Calculated properties

C8H6Br2O (space group P212121) | HSE06 | calculated VBM–CBM gap 4.12 eV
alpha-TaO5P | r2SCAN | density ρ 5.83 g/cc
Nb2SiS10 (space group P21212) | r2SCAN+rVV10 | hole eff. mass (a direction) 2.2 m_0 | hole mass parallel to the c-axis 14 m_0 | b-axis hole effective mass 16 m_0
InPtRhSc (space group I-4m2) | r2SCAN | elastic tensor component C11 232 GPa | elastic tensor component C12 124 GPa | elastic tensor component C13 132 GPa | elastic tensor component C33 236 GPa | elastic tensor component C44 88.5 GPa | elastic tensor component C66 103 GPa
Rb5SbS4Br2 (space group Amm2) | r2SCAN+rVV10 | b-axis hole effective mass 2.2 m_0 | hole mass parallel to the c-axis 3.4 m_0
ScCo2Si2 (space group I4/mmm) | r2SCAN | mean Sc Bader volume 10.7 Å3 | mean Co Bader volume 13.7 Å3 | mean Si Bader volume 14.5 Å3
Sn3CoSc (space group Cmmm) | r2SCAN | imaginary part of the interband dielectric function at 0.5 eV 22 | imaginary part of the interband dielectric function at 0.75 eV 12 | imaginary part of the interband dielectric function at 1 eV 13 | imaginary part of the interband dielectric function at 1.25 eV 18 | imaginary part of the interband dielectric function at 1.5 eV 23 | imaginary part of the interband dielectric function at 2 eV 23
NbV2Rh3 (space group P4/mmm) | r2SCAN | volume per atom 14.3 Å³ per atom
IrGd2Ba3O9 (space group P-3m1) | HSE06 | calculated VBM–CBM gap 1.68 eV
CrMn2Se4 (space group P1) | r2SCAN | net spin moment 0.00 μB per atom
Mg3Eu4H14 (space group P-62m) | r2SCAN | elastic tensor component C11 85.1 GPa | elastic tensor component C12 22.4 GPa | elastic tensor component C13 31.6 GPa | elastic tensor component C33 75.8 GPa | elastic tensor component C44 38.2 GPa
C18H18OSi (space group P2_1) | r2SCAN+rVV10 | mean H Bader volume 7.0 Å3 | mean Si Bader volume 4.9 Å3 | mean C Bader volume 11.4 Å3 | mean O Bader volume 14.0 Å3